First-principles data

Compound & Space group & System & Method & Result \\
\hline
MgGa2 & P6/mmm & - & optB88-vdW & density of states within about 0.2 eV of the Fermi level 0.365 states/eV per atom \\
Ta$_2$V$_3$ & Fmmm, #69 & at a pressure of 12 GPa & AM05 & density of states within about 0.2 eV of the Fermi level 1.283 states/eV per atom \\
La2Ru2Zn & Immm & - & WC & density of states within about 0.2 eV of the Fermi level 0.631 states/eV per atom \\
MnSeTe & P3m1, #156 & - & optB88-vdW & density of states within about 0.2 eV of the Fermi level 0.502 states/eV per atom; mean Fermi velocity 3.602 10⁵ m/s; spin polarisation near the Fermi level 20.38 %; largest spin moment on one atom 3.151 μB \\
Nb2Ni & I4/mcm & - & HSE & density of states within about 0.2 eV of the Fermi level 0.868 states/eV per atom; shear modulus (Hill average) 59.88 GPa; Young's modulus (Hill average) 164.0 GPa; elastic constant C11 294.4 GPa; elastic constant C12 196.9 GPa; elastic constant C13 138.1 GPa \\
TaAl & Cmmm & - & MS1 & density of states within about 0.2 eV of the Fermi level 0.348 states/eV per atom; mean Fermi velocity 5.869 10⁵ m/s \\